Task: estimate the RPBE on r2SCAN geometries result for vacancy-mediated Ni diffusion in OsAl (#221) (at an Al lattice site with a paired Al vacancy, rich limits bounded by the pure elements or by spontaneously forming vacancies, no competing compounds included) (remark: the same calculation in r2SCAN missed its lab check; an upper bound; diffusion in real samples may be far faster).
Answer: activation energy of diffusion with equilibrium vacancies, Os-rich 5.50 eV and activation energy of diffusion with equilibrium vacancies, Al-rich 6.22 eV